First-principles data

Crystal, Symmetry, Theory, Bulk modulus [GPa]
trigonal Ba4Nb2O9, #150, r2SCAN, 80